SrCaCrNbO6 in Pc, #7
functional: r²SCAN+U
electron effective mass mn* (density of states): 3.0 m0
effective conduction band density of states (300 K): 1.3e+20 cm⁻³
CB1–CB2 separation within the CBM spin channel: 0.00 eV
valence-band hole effective mass: 12 m0
valence band DOS mass: 14 m0
Nv at 300 K: 1.3e+21 cm⁻³